Simulation summary

- monoclinic ZrO<sub>2</sub>, complex formed by Nb on the Zr site and Sr on the Zr site, charge 0, spin 1/2, about C1 symmetry, nucleus: Sr with 7 O at 2.34 to 2.47 Å, part of the defect, 2.38 Å from the atom with the most spin: PBEsol on HSE06 geometries (remark: this charge is never the stable one; the sign means little, as η is near 1) quadrupole coupling eQVzz/h of ⁸⁷Sr -61.5 MHz
- antiferrodistortive TiSrO<sub>3</sub>, Rh on the Ti site, charge +1, spin 1, about C1 symmetry, nucleus: Sr with 12 O at 2.66 to 2.86 Å, 3.38 Å from the atom with the most spin: PBEsol on HSE06 geometries (remark: some of the distortion may be the host's own) quadrupole coupling eQVzz/h of ⁸⁷Sr 6.68 MHz, net spin on the atom (in its Voronoi cell) 0.004 electrons
- ordered Hf<sub>0.5</sub>Zr<sub>0.5</sub>O<sub>2</sub> in Pc, complex formed by Sr on the Hf site and an O vacancy, polar orthorhombic phase, Hf and Zr in alternate (001) planes, charge -1, spin 1/2, on the O site with 2 Hf and 1 Zr at a mean 2.11 Å, about C1 symmetry, nucleus: Sr with 7 O at 2.33 to 2.89 Å, part of the defect, 3.67 Å from the atom with the most spin: DFT-HSE06 (remark: the sign means little, as η is near 1) quadrupole coupling eQVzz/h of ⁸⁷Sr 69.0 MHz, field-gradient asymmetry η 0.99